Ag5Se (P-62m), (10-10) surface, 4.4 Å film by DFT-LDA (remark: doubtful) => WF 4.67 eV